Formula; Symmetry; Method; Result
monoclinic Cu5Zn4Te3O18; C2/c; r²SCAN+U; "Bader volume averaged over Cu sites 9.4 Å³; Bader volume averaged over Zn sites 9.8 Å³; Bader volume averaged over Te sites 8.6 Å³; Bader volume averaged over O sites 12.4 Å³"
monoclinic RbPbCuBr4; P21/m; r²SCAN+rVV10; "Bader volume averaged over Rb sites 28.7 Å³; Bader volume averaged over Pb sites 24.6 Å³; Bader volume averaged over Cu sites 14.5 Å³; Bader volume averaged over Br sites 36.0 Å³"
Ba5Bi2O9(O2); C2; DFT-r2SCAN; "Bader volume averaged over Ba sites 23.9 Å³; Bader volume averaged over Bi sites 12.5 Å³; Bader volume averaged over O sites 15.1 Å³"
KCaPuCl6; P-31c; r²SCAN+U; "Bader volume averaged over K sites 22.7 Å³; Bader volume averaged over Ca sites 13.2 Å³; Bader volume averaged over Pu sites 20.6 Å³; Bader volume averaged over Cl sites 37.5 Å³"
cubic Mg3InSe4; P-43m; r²SCAN+rVV10; "Bader volume averaged over Mg sites 7.0 Å³; Bader volume averaged over In sites 26.6 Å³; Bader volume averaged over Se sites 43.9 Å³"
Zr2RuRh; P4/mmm; DFT-r2SCAN; "Bader volume averaged over Zr sites 13.3 Å³; Bader volume averaged over Ru sites 21.9 Å³; Bader volume averaged over Rh sites 21.4 Å³"
Y2IrGe; P21/m; DFT-r2SCAN; "Bader volume averaged over Y sites 16.0 Å³; Bader volume averaged over Ir sites 30.7 Å³; Bader volume averaged over Ge sites 27.1 Å³"
tetragonal YFe4P2; P42/mnm; DFT-r2SCAN; "Bader volume averaged over Y sites 13.9 Å³; Bader volume averaged over Fe sites 11.8 Å³; Bader volume averaged over P sites 17.9 Å³"
FeSe2O5; C2/c; r²SCAN+U; "Bader volume averaged over Fe sites 9.8 Å³; Bader volume averaged over Se sites 14.9 Å³; Bader volume averaged over O sites 14.2 Å³"
monoclinic Ag2Pd3Se6; C2/m; DFT-r2SCAN; "Bader volume averaged over Ag sites 19.4 Å³; Bader volume averaged over Pd sites 15.9 Å³; Bader volume averaged over Se sites 24.3 Å³"
monoclinic Ir2Zn; C2/m; DFT-r2SCAN; "Bader volume averaged over Ir sites 16.0 Å³; Bader volume averaged over Zn sites 10.2 Å³"
monoclinic ordered RbBa0.5Ca0.5Br3; P21/c; r²SCAN+rVV10; "Bader volume averaged over Rb sites 29.7 Å³; Bader volume averaged over Ba sites 27.9 Å³; Bader volume averaged over Ca sites 13.7 Å³; Bader volume averaged over Br sites 45.2 Å³"
triclinic LiI7; P-1; r²SCAN+rVV10; "Bader volume averaged over Li sites 4.3 Å³; Bader volume averaged over I sites 46.4 Å³"
tetragonal CaRuSn4; I4/mcm; DFT-r2SCAN; "Bader volume averaged over Ca sites 14.5 Å³; Bader volume averaged over Ru sites 20.8 Å³; Bader volume averaged over Sn sites 27.8 Å³"
monoclinic Ta2Te3; P21/m; r²SCAN+rVV10; "Bader volume averaged over Ta sites 16.6 Å³; Bader volume averaged over Te sites 32.7 Å³"
monoclinic C20H12Ag2O4; C2/c; r²SCAN+rVV10; "Bader volume averaged over Ag sites 23.2 Å³; Bader volume averaged over H sites 6.4 Å³; Bader volume averaged over C sites 10.1 Å³; Bader volume averaged over O sites 15.2 Å³"
rhombohedral Sr2Pd6ZnB; R-3m; DFT-r2SCAN; "Bader volume averaged over Sr sites 18.3 Å³; Bader volume averaged over Pd sites 21.1 Å³; Bader volume averaged over Zn sites 15.4 Å³; Bader volume averaged over B sites 6.3 Å³"
monoclinic Ag5Au2; C2/c; DFT-r2SCAN; "Bader volume averaged over Ag sites 16.5 Å³; Bader volume averaged over Au sites 19.5 Å³"
monoclinic Ca3(SO4)3·2H2O; C2; DFT-r2SCAN; "Bader volume averaged over Ca sites 11.9 Å³; Bader volume averaged over H sites 1.9 Å³; Bader volume averaged over S sites 3.4 Å³; Bader volume averaged over O sites 15.0 Å³"
tetragonal Cu6NbVSe8; P-42m; DFT-r2SCAN; "Bader volume averaged over Cu sites 14.8 Å³; Bader volume averaged over Nb sites 14.0 Å³; Bader volume averaged over V sites 10.2 Å³; Bader volume averaged over Se sites 30.3 Å³"
tetragonal Pd4CuZn5; P4/mmm; DFT-r2SCAN; "Bader volume averaged over Pd sites 16.6 Å³; Bader volume averaged over Cu sites 12.8 Å³; Bader volume averaged over Zn sites 11.4 Å³"
Sr3Ge4; Immm; DFT-r2SCAN; "Bader volume averaged over Sr sites 21.1 Å³; Bader volume averaged over Ge sites 32.0 Å³"
tetragonal Ca3ScZn4; P4/mmm; DFT-r2SCAN; "Bader volume averaged over Ca sites 15.2 Å³; Bader volume averaged over Sc sites 13.1 Å³; Bader volume averaged over Zn sites 30.6 Å³"
monoclinic Bi2(SeO4)(TeO3)2; C2/c; DFT-r2SCAN; "Bader volume averaged over Bi sites 18.4 Å³; Bader volume averaged over Te sites 18.6 Å³; Bader volume averaged over Se sites 8.4 Å³; Bader volume averaged over O sites 15.1 Å³"
monoclinic K2Ag3Br8; C2/m; r²SCAN+rVV10; "Bader volume averaged over K sites 22.3 Å³; Bader volume averaged over Ag sites 19.1 Å³; Bader volume averaged over Br sites 37.3 Å³"
Ba2CeRuO6; Fm-3m; DFT-r2SCAN; "Bader volume averaged over Ba sites 22.9 Å³; Bader volume averaged over Ce sites 14.9 Å³; Bader volume averaged over Ru sites 10.4 Å³; Bader volume averaged over O sites 13.1 Å³"
orthorhombic HfPd2Pt; Cmcm; DFT-r2SCAN; "Bader volume averaged over Hf sites 12.1 Å³; Bader volume averaged over Pd sites 16.2 Å³; Bader volume averaged over Pt sites 19.2 Å³"
triclinic Ir2Cu2Zn3; P-1; DFT-r2SCAN; "Bader volume averaged over Ir sites 18.1 Å³; Bader volume averaged over Cu sites 11.6 Å³; Bader volume averaged over Zn sites 11.0 Å³"
monoclinic CsK2Mn3(P2O7)2Cl; P2/c; r²SCAN+U; "Bader volume averaged over Cs sites 36.4 Å³; Bader volume averaged over K sites 19.2 Å³; Bader volume averaged over Mn sites 11.4 Å³; Bader volume averaged over P sites 2.9 Å³; Bader volume averaged over O sites 16.4 Å³; Bader volume averaged over Cl sites 32.6 Å³"
monoclinic Rb3LaAc2Te6; C2/m; r²SCAN+rVV10; "Bader volume averaged over Rb sites 30.4 Å³; Bader volume averaged over La sites 24.2 Å³; Bader volume averaged over Ac sites 27.8 Å³; Bader volume averaged over Te sites 55.7 Å³"
Sc6Zn5Ge; Cmmm; DFT-r2SCAN; "Bader volume averaged over Sc sites 12.2 Å³; Bader volume averaged over Zn sites 23.8 Å³; Bader volume averaged over Ge sites 28.6 Å³"
orthorhombic Ba3Au2Zn3; Cmcm; DFT-r2SCAN; "Bader volume averaged over Ba sites 30.3 Å³; Bader volume averaged over Au sites 33.8 Å³; Bader volume averaged over Zn sites 27.0 Å³"